First-principles data

Within PBEsol+D3(BJ), Na₄HgP₂ in R3̄m (-1.5% [0001] uniaxial strain) is found to have a hole mass (harmonic mean over directions) of 0.730 m_e.
Mg₃CdZnSeTe₄ in Cm was studied in r²SCAN, where its hole mass (harmonic mean over directions) equals 0.572 m_e, its shear modulus (Hill average) equals 15.74 GPa, its Young's modulus (Hill average) equals 41.89 GPa, its Poisson's ratio (Hill average) equals 0.331 and its longitudinal speed of sound in a polycrystal equals 3.748 km/s.
In₅AlP₅As in P3m1 (in the Ga₅AlP₅As lattice) was studied in SCAN, where its hole mass (harmonic mean over directions) equals 0.286 m_e.
BeHg₃S₄ in P4̄3m (+2.4% isotropic strain within the (001) plane) was studied in r²SCAN, where its hole mass (harmonic mean over directions) equals 0.890 m_e, its energy relative to the unstrained cell equals 4.944 meV/atom and its mean in-plane stress, positive in tension equals 1.460 GPa.
Within r²SCAN+rVV10+SOC, C₁₀Br₈N₂ in P2₁/c is found to have a hole mass (harmonic mean over directions) of 3.117 m_e.
C₈H₁₈N₂Te₄ in C2/m was studied in rVV10, where its hole mass (harmonic mean over directions) equals 1.140 m_e.
SnZrTiSe₆ in Cm was studied in r²SCAN+rVV10 (remark: doubtful: the gap is so narrow that the bands may be inverted), where its hole mass (harmonic mean over directions) equals 0.552 m_e.
Within mBEEF, CdAl₄SbAs₃Se in Pm (+1.5% isotropic strain within the (100) plane) is found to have a hole mass (harmonic mean over directions) of 0.327 m_e.
Rb2PbTe2 in Ibam (+1.5% biaxial strain in the (001) plane) was studied in r²SCAN, where its hole mass (harmonic mean over directions) equals 1.687 m_e, its energy relative to the unstrained cell equals 1.702 meV/atom and its mean in-plane stress, positive in tension equals 0.384 GPa.
Within GGA-PBEsol, CdBH₅ in C2/c (-1% isotropic strain within the (001) plane) is found to have a hole mass (harmonic mean over directions) of 0.779 m_e, an energy relative to the unstrained cell of 0.519 meV/atom and a mean in-plane stress, positive in tension of -0.405 GPa.
MgCdHgTe3 in C2221 was studied in PBEsol+D3(BJ), where its hole mass (harmonic mean over directions) equals 0.187 m_e.
α-V₂O₅ was studied in vdW-DF-C09, where its hole mass (harmonic mean over directions) equals 1.975 m_e.
Within r²SCAN+rVV10, C₅RuSe₅ in C2/c (at 2 gigapascals) is found to have a hole mass (harmonic mean over directions) of 0.936 m_e.
Within r²SCAN, Sr₂BiPO₆ in Cmc2₁ (in the Ca₂BiPO₆ lattice) is found to have a hole mass (harmonic mean over directions) of 6.049 m_e.
cubic perovskite KYbF₃ in Pm3̄m was studied in HSE (remark: doubtful), where its hole mass (harmonic mean over directions) equals 1.175 m_e.
Pb₃Sb₂O₈ in C2/m (+1.5% isotropic strain within the (001) plane) was studied in rev-vdW-DF2, where its hole mass (harmonic mean over directions) equals 1.450 m_e, its energy relative to the unstrained cell equals 1.222 meV/atom and its mean in-plane stress, positive in tension equals 0.916 GPa.
Within r²SCAN, BaBe₂CdB₂O₆F₂ in P3̄ (remark: doubtful) is found to have a hole mass (harmonic mean over directions) of 1.936 m_e.
Within GLLB-SC, Sc2CF2 in R-3m (+0.75% shear strain between [11-20] and [0001]) (remark: doubtful) is found to have a hole mass (harmonic mean over directions) of 1.224 m_e.
AgCuMgSiSe4 in I-4 was studied in optPBE-vdW, where its hole mass (harmonic mean over directions) equals 0.291 m_e and its median energy of the optical transitions equals 4.295 eV.
Within LAK, LiAlSiGeO6 in P2 (-0.5% biaxial strain in the (010) plane) is found to have a hole mass (harmonic mean over directions) of 2.465 m_e, an energy relative to the unstrained cell of 0.511 meV/atom and a mean in-plane stress, positive in tension of -0.635 GPa.
Rb₃K₂LiSb₂ in R3̄m was studied in r²SCAN+SOC, where its hole mass (harmonic mean over directions) equals 1.264 m_e.
Within r²SCAN, Cd₂Mn₂SSe₃ in P1 (+1.2% [001] uniaxial strain) is found to have a hole mass (harmonic mean over directions) of 0.720 m_e, a largest spin moment on one atom of 4.393 μB, an energy relative to the unstrained cell of 0.503 meV/atom and a uniaxial stress, positive in tension of 0.552 GPa.
Ba₂LaTaO₆ in R3̄ (-0.75% [11̄00] uniaxial strain) was studied in rSCAN (remark: doubtful), where its hole mass (harmonic mean over directions) equals 1.639 m_e.
anatase TiO₂ in I4₁/amd (shear strain of +1.12% between the [001] and [100] directions) was studied in optB88-vdW, where its hole mass (harmonic mean over directions) equals 1.468 m_e, its energy relative to the unstrained cell equals 0.214 meV/atom and its shear stress equals 0.526 GPa. Experiment gives unstrained TiO2 (anatase, I41/amd) a hole mass of 0.8 m_e.